{"formula": "Au2Pd6Sc", "sg": "P4_2/mnm, No. 136", "xc": "r²SCAN", "3d orbital population per Sc atom (occupied states)": 1.7, "normalized first moment of the occupied Sc 3d projected density of states about EF [eV]": -2.84, "4d orbital population per Pd atom (occupied states)": 9.4, "normalized first moment of the occupied Pd 4d projected density of states about EF [eV]": -2.39, "5d orbital population per Au atom (occupied states)": 9.7, "normalized first moment of the occupied Au 5d projected density of states about EF [eV]": -4.42}
{"formula": "AgAs3O8", "sg": "C2/m, No. 12", "xc": "r²SCAN", "4d orbital population per Ag atom (occupied states)": 9.9, "occupied Ag 4d band center relative to the valence band maximum [eV]": -1.13, "4s orbital population per As atom (occupied states)": 0.6, "occupied As 4s band center relative to the valence band maximum [eV]": -11.03, "4p orbital population per As atom (occupied states)": 1.2, "occupied As 4p band center relative to the valence band maximum [eV]": -6.95}